crystal & symmetry & system & method & remark & ΔE$_{f}$ [eV/atom] \\
\hline
Cr$_{3}$Ta$_{3}$N$_{4}$ & P4mm & - & PBE & doubtful & -0.7 \\
In$_{6}$AsSb$_{5}$ & Cm & - & LDA & doubtful: it includes the strain energy of another functional's geometry & -0.1 \\
PtSnS$_{4}$ & P$\bar{3}$m1 & - & r2SCAN+rVV10 & - & -0.5 \\
MoMn5Ir2 & Amm2 & - & BLYP & doubtful: it includes the strain energy of another functional's geometry & 0.0 \\
PbGe$_{3}$ & P3m1 & - & SevenNet-l3i5 (machine-learned potential) & - & 0.2 \\
AlNdGe & I4$_{1}$md & - & SevenNet-l3i5 (machine-learned potential) & - & -0.7 \\
W3Ag & P2/m & - & PET-OMAD-S (machine-learned potential) & - & 0.4 \\
Ti$_{2}$CN & P4/mmm & - & PET-MAD-S 1.6 (machine-learned potential) & - & -1.6 \\
Sc$_{2}$SnTe$_{4}$ & R$\bar{3}$m & - & SevenNet-0 (machine-learned potential) & doubtful: it includes the strain energy of another functional's geometry & -1.0 \\
Al$_{3}$B$_{5}$As$_{8}$ & Pm & - & revTPSS & doubtful: it includes the strain energy of another functional's geometry & 0.1 \\
Si$_{6}$GeSn$_{5}$ & P3m1 & - & LDA & doubtful: it includes the strain energy of another functional's geometry & 0.2 \\
TaSr$_{2}$O$_{2}$S$_{2}$ & Imm2 & - & MACE-MPA-0 (machine-learned potential) & - & -2.2 \\
In2Al2PSb3 & Pmm2 & - & MACE-MPA-0+D3(BJ) (machine-learned potential) & - & -0.1 \\
Bi$_{2}$Al$_{2}$Pb$_{3}$BaO$_{12}$ & I4mm & - & PW91 & doubtful: it includes the strain energy of another functional's geometry & -1.7 \\
ZrOTe & F$\bar{4}$3m & - & r2SCAN & - & -1.0 \\
GaIn$_{3}$Sb$_{3}$As & Amm2 & - & PET-OMAD-S (machine-learned potential) & - & -0.1 \\
Ga4Se3Te3 & C2/m & - & PET-OMAD-S (machine-learned potential) & doubtful: it includes the strain energy of another functional's geometry & -0.3 \\
Ga$_{2}$GeSiO$_{7}$ & Cm & - & PBEsol & - & -2.1 \\
Ga3AlB2P6 & Cm & - & PBE & - & -0.3 \\
AgNaCl2 & R-3m & - & PET-MAD-S 1.6 (machine-learned potential) & - & -1.4 \\
PbGe & P6$_{3}$mc & - & PBEsol & - & 0.3 \\
ZrAg$_{2}$SrS$_{4}$ & Cmm2 & - & PBE & - & -1.1 \\
Pb$_{2}$Cs$_{2}$Cl$_{3}$I$_{3}$ & P$\bar{4}$m2 & - & PBE+D3(BJ) & - & -1.4 \\
Al2PAs & P-4m2 & P-4m2 order with 22% unlike pairs & LDA & doubtful: it includes the strain energy of another functional's geometry & -0.5 \\
Hf$_{2}$GaAgO$_{6}$ & P4/mmm & - & PBEsol & - & -2.0 \\
Co$_{2}$MnO$_{4}$ & I4$_{1}$/amd & - & PBE & doubtful: it includes the strain energy of another functional's geometry & -1.2 \\
ReMoS$_{2}$Te$_{2}$ & Pm & - & PET-MAD-S 1.6 (machine-learned potential) & doubtful: it includes the strain energy of another functional's geometry & -0.4 \\
calcium thioaluminate & Fd$\bar{3}$m & - & vdW-DF-cx & - & -1.6 \\
SnSSe & P2$_{1}$/m & - & PBE+D3(BJ) & - & -0.5 \\
HgZnSTe & P3m1 & - & PET-OMat-S (machine-learned potential) & - & -0.3 \\
Zn$_{7}$MgO$_{8}$ & Amm2 & - & MACE-MPA-0 (machine-learned potential) & - & -1.7 \\
TiRuNiAl & P4mm & - & RPBE & doubtful: it includes the strain energy of another functional's geometry & -0.6 \\